DFT results

Task: estimate the SOGGA result for the Au2SnSr3 (101) surface [P4/mmm, tetragonal] (10.8 Å thick film) (remark: doubtful: it includes the strain energy of another functional's geometry).
Answer: surface energy 0.79 J/m2

Q: What does PET-OMat-S (machine-learned potential) give for the (110) surface of Pd8Si2P [C2/m] (3.9 Å film)?
A: The surface energy is 1.32 J/m2.

Q: What does HSE06 hybrid DFT give for the BaIr4Si4 (001) surface [I4/m, tetragonal] (8.2 Å thick film) (remark: doubtful: it includes the strain energy of another functional's geometry)?
A: The surface energy is 1.70 J/m2.

Q: What does HISS+SOC give for the (11-20) surface of Mg2Zn3Se2Te3 [R3m] (4.3 Å film) (remark: doubtful: it includes the strain energy of another functional's geometry)?
A: The surface energy is 0.27 J/m2.

Task: estimate the HSE06 hybrid DFT result for the CuPdSn2 (11-20) surface [P-3m1, trigonal] (4.1 Å thick film) (remark: doubtful: it includes the strain energy of another functional's geometry).
Answer: surface energy 0.97 J/m2

Q: What does DFT-LDA give for the Cr6W7 (10-11) surface [R-3m, rhombohedral] (12.4 Å thick film) (remark: doubtful: it includes the strain energy of another functional's geometry)?
A: The surface energy is 3.88 J/m2.

Task: estimate the PET-OMat-S+D3(BJ) (machine-learned potential) result for the (001) surface of RuAl2 [Fddd] (4.4 Å film).
Answer: surface energy 2.27 J/m2

Task: estimate the r2SCAN meta-GGA result for the (010) surface of Zn4SSe3 [Cm] (5.9 Å film).
Answer: surface energy 0.48 J/m2